Calculated properties

Li2TaO3 in C2/m, C2/m order by SevenNet-l3i5 (machine-learned potential) => volume 10.1 Å³ per atom
GdSb2O4Cl in P4/mmm, #123 by N12 => largest spin moment on one atom 6.729 μB